Calculated properties

compound  symmetry  system  method  remark  result
Nb4Ta3Mo2  P-3m1  in the unit cell of Nb4W3Mo2  HSE06 hybrid DFT  doubtful  density of states within about 0.2 eV of the Fermi energy 0.811 states/eV per atom
ZrTeSe2  Pm  -  HSE06+D3(BJ)  -  density of states within about 0.2 eV of the Fermi energy 0.046 states/eV per atom
D019 Ti3Sn  P63/mmc  +1.5% uniaxial strain along [0001], other dimensions held  DFT (PBEsol)  doubtful: the average over energy may be far from the value at the Fermi level itself, and can even change the other way  density of states within about 0.2 eV of the Fermi energy 1.099 states/eV per atom
Ti2FeIr2PdTl2  P-4m2  on the lattice of Ti2FeIr2PdAl2  r2SCAN meta-GGA  -  density of states within about 0.2 eV of the Fermi energy 0.446 states/eV per atom; spin polarization around the Fermi energy 25.68 %; elastic stiffness constant C11 439.4 GPa; elastic stiffness constant C12 205.7 GPa; elastic stiffness constant C13 346.4 GPa; elastic stiffness constant C33 337.2 GPa
Sc2SbSe  R-3m  -2.4% biaxial strain in the (11-20) plane  HSE06 hybrid DFT  -  density of states within about 0.2 eV of the Fermi energy 0.383 states/eV per atom; average Fermi velocity 6.098 10⁵ m/s; E_strained − E_unstrained 13.09 meV per atom; mean in-plane stress (negative in compression) -4.045 GPa
ordered Zr0.5Ti0.5N  C2/m  -4.5% [100] uniaxial strain, lateral dimensions fixed  DFT (PBEsol)  -  density of states within about 0.2 eV of the Fermi energy 0.359 states/eV per atom; E_strained − E_unstrained 33.55 meV per atom; axial stress under uniaxial loading (tensile positive) -22.80 GPa
Ti3S3Se2Te  P3m1  -  r2SCAN+D3(BJ)  -  density of states within about 0.2 eV of the Fermi energy 0.518 states/eV per atom
tetragonal yttrium dicarbide  I4/mmm  sheared by +5.4% between the [100] and [001] axes  HISS  -  density of states within about 0.2 eV of the Fermi energy 0.213 states/eV per atom; average Fermi velocity 10.73 10⁵ m/s; E_strained − E_unstrained 2.928 meV per atom; shear component of the stress tensor 1.240 GPa